DFT results

With DFT-r2SCAN, we obtain for Na<sub>2</sub>SrAg<sub>2</sub>As<sub>2</sub> (#166) an average QTAIM charge of Na of 0.80 e, an average QTAIM charge of Sr of 1.46 e, an average QTAIM charge of Ag of -0.27 e and an average QTAIM charge of As of -1.26 e.
Calculations on Ti<sub>4</sub>Pt<sub>5</sub>Zn (#123) with DFT-r2SCAN yield an average QTAIM charge of Ti of 1.43 e, an average QTAIM charge of Pt of -1.26 e and an average QTAIM charge of Zn of 0.57 e.